DFT results

When Al_La-Ge_La in hexagonal La2O3 (space group P-3m1) (charge 0, spin 1/2, about C1 symmetry, nucleus: O with 1 Ge at 1.83 Å, 1 Al at 1.86 Å and 2 La at 2.63 to 2.64 Å, 1.83 Å from the atom with the most spin) is calculated with DD-PBE0 on HSE06 geometries (remark: this charge is never the stable one), the isotropic ¹⁷O hyperfine coupling a is -60.3 MHz, the axial ¹⁷O hyperfine coupling b (A∥ = a + 2b) is -12.9 MHz, the quadrupole coupling eQVzz/h of ¹⁷O is -4.94 MHz and the net spin on the atom (in its Voronoi cell) is 0.078 electrons.

When oxygen atoms inserted at random interstitial positions in cubic CoAl (space group Pm-3m) (6.1 defects per 100 lattice sites, initialized ferromagnetically, no phonons, orientationally averaged) is calculated with PBEsol + Kubo-Greenwood (remark: not checked against measurements; the interstitials may not be on their most stable site; another site could change it twofold or more; not fully relaxed), the residual resistivity of one spin channel alone (spin parallel to the starting moments) is 330 μΩ cm and the residual resistivity of one spin channel alone (spin antiparallel to the starting moments) is 340 μΩ cm.

When the band of the Mo-O stretch of O bonded to Mo (one mode per cell) at the reacting site before the step O-H* + O-MoO2Cl* → (O)2MoO2* + HCl (earlier: MoO2Cl2 binds at O-H and loses Cl as HCl) on hydroxyl-covered monoclinic HfO2(001) with 7.6 bridged OH groups per nm² (cell area 1.1 nm²) is calculated with r2SCAN+rVV10, the mean length of the stretching bonds is 1.689 Å and the Cartesian force constant between the bond's two atoms (along the bond) is 47.0 eV/Å².

When the reactant complex of the gas-phase ligand exchange Cu(iPr-amd) + SiH2Cl2 → CuH + SiHCl2N(C(CH3)(NCH(CH3)2))(CH(CH3)2) (singlet; iPr-amd: N,N'-diisopropylacetamidinate) is calculated with PBE0-D3(BJ)//ωB97X-D3(BJ) (remark: not checked against measurements), the enthalpy at 298 K relative to the separated reactants is -94.5 kJ/mol.